{"compound": "α-cristobalite SiO2(101) with 4.9 single silanols per nm²", "system": "reaction O-Hf(C5H5)(NMe2)2* + NH3 → O-Hf(NH2)(NMe2)2* + CpH (co-reactant's ligand exchange; following O-H* + HfCp(NMe2)3 → O-Hf(C5H5)(NMe2)2* + HNMe2; the grafted Hf is bonded to one O of the surface), 1.63 nm² cell", "method": "transition-state theory on RPBE//r2SCAN+rVV10", "remark": "r2SCAN+rVV10 missed its lab check on barriers; a barrierless path may exist; a higher saddle may lie on the way; the products lie above the transition state", "log10 of the rate constant of crossing the barrier in s⁻¹ (from the adsorbed state, 300 °C)": 2.1, "log10 of the rate constant of crossing the barrier in s⁻¹ (from the adsorbed state, 400 °C)": 3.7}
{"compound": "clean Si(001)-(2×1) surface", "system": "reaction PH2C(CH3)3(g) → PHC(CH3)3* + H* (dissociative adsorption) at the two atoms of one dimer (bare Si and bare Si), 2.36 nm² cell", "method": "transition-state theory on r2SCAN+rVV10", "remark": "this method missed its lab check on barriers", "log10 of the rate constant of crossing the barrier in s⁻¹ (from the adsorbed state, 400 °C)": 7.7, "log10 of the rate constant of crossing the barrier in s⁻¹ (from the adsorbed state, 600 °C)": 9.0, "log10 of the rate constant of crossing the barrier in s⁻¹ (from the adsorbed state, 800 °C)": 9.7, "log10 of the rate constant of crossing the barrier in s⁻¹ (from the adsorbed state, 1000 °C)": 10.3}